DFT results

clean Mo(110), full inhibitor layer of p-toluidine (bound by toluidine → C7H8N* + ½ H2), 2.0 molecules per nm² in a 1.54 nm² surface cell
functional: r2SCAN+rVV10
remark: this method missed its lab check on layers' densities and losses
mean reaction energy per molecule: -3.17 eV
reaction energy of putting back the most weakly held molecule: -2.45 eV